Computed values

RPBE predicts that antimony at the Σ5 (001) twist grain boundary in body-centered cubic molybdenum (1 solute atom per 0.99 nm²) (remark: the same calculation in r2SCAN missed its lab check) has an energy change on moving the solute from a substitutional site in bulk Mo to the most stable segregation site of -0.78 eV.
PBEsol predicts that In at the coincidence interface of Mo(110) with Ti-terminated TiN(111) (one solute atom per 0.98 nm², matched at 14:13 surface cells, rotated by 0.8°, TiN strained by 0.2% and -2.7%) (remark: not checked against measurements; an idealized interface, with no sites tried inside the TiN) has an energy change on moving the solute from a substitutional site in bulk Mo to the most stable segregation site of -0.61 eV.